{"compound": "hexagonal molybdenum phosphide", "space_group": "P-6m2, no. 187", "system": "hydrogen diffusing interstitially", "method": "RPBE on rescaled r²SCAN geometries", "remark": "not checked against measurements", "diffusion barrier along [001] without ZPE correction [eV]": 1.29, "ZPE-corrected migration barrier in the [001] direction (ZPE from r2SCAN) [eV]": 1.21}
{"compound": "tetragonal copper dialuminide", "space_group": "I4/mcm, no. 140", "system": "fluorine diffusing interstitially", "method": "RPBE on rescaled r²SCAN geometries", "remark": "not checked against measurements", "diffusion barrier along [001] without ZPE correction [eV]": 0.31, "ZPE-corrected migration barrier in the [001] direction (ZPE from r2SCAN) [eV]": 0.27}